Computed values

RuO4 adsorbed on a full inhibitor layer of hexafluoroacetylacetone (enol) (bound by Hhfac + NH2* → C5HO2F6* + NH3; 1.7 per nm²), less one molecule per cell, on amorphous Si3N4 with 4.3 NH2 and 4.3 NH per nm² (1.16 nm² cell) was studied in r2SCAN+rVV10 (remark: not checked against measurements; one patch of a glass that a learned potential made; the slab has a lower form), where its non-dissociative adsorption energy (negative if bound) equals -0.79 eV. Tricarbonyl(trimethylenemethane)ruthenium adsorbed on a full inhibitor layer of 2,2,6,6-tetramethyl-3,5-heptanedione (enol) (bound by Hthd + OH* → C11H19O2* + H2O; 1.4 per nm²) on a-SiO2 with a surface OH coverage of 4.1 per nm² (1.45 nm² cell) was studied in HSE06-D3(BJ)//r2SCAN+rVV10 (remark: not checked against measurements; one patch of a glass that a learned potential made; the reference layer relaxed to a lower form; the slab has a lower form), where its non-dissociative adsorption energy (negative if bound) equals -0.56 eV. Within rev-vdW-DF2//r2SCAN+rVV10, tetrakis(ethylmethylamido)hafnium adsorbed on bare Mo(110) slab (1.12 nm² cell) (remark: this method missed its lab check on desorption; crowded by its periodic images) is found to have a non-dissociative adsorption energy (negative if bound) of -3.18 eV. Within optB88-vdW//r2SCAN+rVV10, TaCl5 adsorbed on a full inhibitor layer of aniline (bound by aniline → C6H6N* + ½ H2; 1.9 per nm²), less one molecule per cell, on bare Ru(0001) slab (1.57 nm² cell) (remark: not checked against measurements) is found to have a non-dissociative adsorption energy (negative if bound) of -3.51 eV. Bis(cyclopentadienyl)dimethylhafnium adsorbed on a full inhibitor layer of acetylacetone (enol) (bound by Hacac → C5H7O2* + ½ H2; 2.7 per nm²) on bare W(110) slab (1.48 nm² cell) was studied in rev-vdW-DF2//r2SCAN+rVV10 (remark: not checked against measurements), where its non-dissociative adsorption energy (negative if bound) equals -0.56 eV. Within rev-vdW-DF2//r2SCAN+rVV10, (2,4-dimethylpentadienyl)(ethylcyclopentadienyl)ruthenium adsorbed on a full inhibitor layer of 3-hexyne (bound by hexyne → C6H9* + ½ H2; 2.8 per nm²) on bare TiN(100) surface (1.78 nm² cell) (remark: not checked against measurements) is found to have a non-dissociative adsorption energy (negative if bound) of -0.74 eV. Within optB88-vdW//r2SCAN+rVV10, tetrakis(dimethylamido)hafnium adsorbed on a full inhibitor layer of pyrrole (bound by pyrrole + OH* → C4H4N* + H2O; 3.3 per nm²), less one molecule per cell, on a-HfO2 with a surface OH coverage of 6.7 per nm² (1.19 nm² cell) (remark: not checked against measurements; one patch of a glass that a learned potential made) is found to have a non-dissociative adsorption energy (negative if bound) of -1.41 eV. Bis(ethylbenzene)molybdenum adsorbed on a full inhibitor layer of bis(dimethylamino)dimethylsilane (bound by SiMe2(NMe2)2 + H* → SiC4H12N* + C2H7N; 1.8 per nm²) on a-Al2O3 with a surface OH coverage of 7.2 per nm² (1.11 nm² cell) was studied in optB88-vdW//r2SCAN+rVV10 (remark: not checked against measurements; crowded by its periodic images; one patch of a glass that a learned potential made; the slab has a lower form), where its non-dissociative adsorption energy (negative if bound) equals -1.08 eV. Hf(NO3)4 adsorbed on amorphous TiO2 with 4.1 OH per nm² (1.46 nm² cell) was studied in optB88-vdW//r2SCAN+rVV10 (remark: not checked against measurements; one patch of a glass that a learned potential made), where its non-dissociative adsorption energy (negative if bound) equals -1.72 eV.